First-principles data

Task: estimate the r²SCAN+rVV10 result for BiSn4Te3 (I4/mmm).
Answer: ρ 7.07 g/cm³, formation energy ΔE_cp relative to the most competing phases 40 meV atom⁻¹, cohesion energy 3.16 eV/atom and electronic DOS g(E_F) 0.42 per eV per atom